r2SCAN+rVV10 run on potassium protactinium plutonium telluride (K2Pa2PuTe6) [C2/m] finished: density of states at the Fermi level with spin-orbit coupling = 0.63 per eV per atom
DFT-r2SCAN run on Ca-Pd-Au compound CaPd4Au8 [I4/mmm] finished: density of states at the Fermi level with spin-orbit coupling = 0.35 per eV per atom
DFT-r2SCAN run on Hf3Rh2Pd [Cmmm] finished: density of states at the Fermi level with spin-orbit coupling = 0.85 per eV per atom
DFT-r2SCAN run on V2WRh9 [P4/mmm] finished: density of states at the Fermi level with spin-orbit coupling = 0.53 per eV per atom, cohesive energy including spin-orbit coupling = 5.70 eV/atom
DFT-r2SCAN run on Ca-Ir-In compound CaIrIn2 [Pnma] finished: density of states at the Fermi level with spin-orbit coupling = 0.30 per eV per atom
DFT-r2SCAN run on Ca-Ir-Pt-Sn compound Ca2IrPt3Sn4 [P-4m2] finished: density of states at the Fermi level with spin-orbit coupling = 0.37 per eV per atom
DFT-r2SCAN run on Y-Ir-Ag-Al compound Y2IrAgAl4 [Amm2] finished: density of states at the Fermi level with spin-orbit coupling = 0.36 per eV per atom
DFT-r2SCAN run on silver bismuth ruthenium oxide (AgBi2RuO8) [Cmmm] finished: density of states at the Fermi level with spin-orbit coupling = 0.15 per eV per atom
DFT-r2SCAN run on sodium ytterbium tantalum oxide (Na3YbTa4O12) [Pm] finished: density of states at the Fermi level with spin-orbit coupling = 0.31 per eV per atom
DFT-r2SCAN run on Pd-Bi compound Pd3Bi [P63/mmc] finished: density of states at the Fermi level with spin-orbit coupling = 0.62 per eV per atom
DFT-r2SCAN run on Sc-Pd-Au-Zn compound ScPd2AuZn2 [P-3m1] finished: density of states at the Fermi level with spin-orbit coupling = 0.47 per eV per atom
DFT-r2SCAN run on Ta-Pd compound TaPd5 [Cmmm] finished: density of states at the Fermi level with spin-orbit coupling = 0.48 per eV per atom
DFT-r2SCAN run on palladium gold selenide (PdAuSe4) [P2/m] finished: density of states at the Fermi level with spin-orbit coupling = 0.44 per eV per atom
DFT-r2SCAN run on titanium molybdenum antimonide (Ti2MoSb) [P4/mmm] finished: density of states at the Fermi level with spin-orbit coupling = 0.66 per eV per atom
DFT-r2SCAN run on Ba-Zn-In-Sn compound Ba2Zn3In4Sn [P-4m2] finished: density of states at the Fermi level with spin-orbit coupling = 0.37 per eV per atom
DFT-r2SCAN run on Pt-Au-Zn compound Pt2AuZn8 [Immm] finished: density of states at the Fermi level with spin-orbit coupling = 0.25 per eV per atom
r2SCAN+rVV10 run on Ca2YHfSb4 [P2/m] finished: density of states at the Fermi level with spin-orbit coupling = 0.28 per eV per atom
DFT-r2SCAN run on Ca-Cd-Tl compound Ca3Cd2Tl [Cmmm] finished: density of states at the Fermi level with spin-orbit coupling = 0.54 per eV per atom
r2SCAN+rVV10 run on Th2AsI2 [P-3m1] finished: density of states at the Fermi level with spin-orbit coupling = 0.40 per eV per atom
DFT-r2SCAN run on magnesium iridium indium silicide (Mg2Ir5InSi2) [P4/mbm] finished: density of states at the Fermi level with spin-orbit coupling = 0.30 per eV per atom
DFT-r2SCAN run on Gd-Ni-Ir compound GdNi2Ir3 [P6/mmm] finished: density of states at the Fermi level with spin-orbit coupling = 0.78 per eV per atom
DFT-r2SCAN run on Ba-Sn compound Ba5Sn3 [I4/mcm] finished: density of states at the Fermi level with spin-orbit coupling = 0.22 per eV per atom
DFT-r2SCAN run on Hf3Pt12Sn [P4/mmm] finished: density of states at the Fermi level with spin-orbit coupling = 0.12 per eV per atom
DFT-r2SCAN run on LaIrAsO [P4/nmm] finished: density of states at the Fermi level with spin-orbit coupling = 0.31 per eV per atom
DFT-r2SCAN run on Nd-Zn-Sn compound Nd2Zn5Sn [Cmcm] finished: density of states at the Fermi level with spin-orbit coupling = 0.40 per eV per atom
r2SCAN+rVV10 run on manganese platinum antimonide (MnPtSb6) [C2/m] finished: density of states at the Fermi level with spin-orbit coupling = 0.38 per eV per atom
r2SCAN+rVV10 run on Y6Sb3TeSe2 [C2/m] finished: density of states at the Fermi level with spin-orbit coupling = 0.36 per eV per atom
DFT-r2SCAN run on scandium hafnium nickel antimonide (ScHfNi2Sb2) [I-42d] finished: density of states at the Fermi level with spin-orbit coupling = 0.38 per eV per atom
DFT-r2SCAN run on Pd-Au-Zn compound Pd6Au5Zn [Cmmm] finished: density of states at the Fermi level with spin-orbit coupling = 0.32 per eV per atom
r2SCAN+rVV10 run on Pd-Sn-Bi compound PdSn6Bi2 [P-62m] finished: density of states at the Fermi level with spin-orbit coupling = 0.42 per eV per atom
DFT-r2SCAN run on Tl3Cu2Cl4F2 [I4/mmm] finished: density of states at the Fermi level with spin-orbit coupling = 0.11 per eV per atom
r2SCAN+rVV10 run on SrSnBi4 [C2/m] finished: density of states at the Fermi level with spin-orbit coupling = 0.38 per eV per atom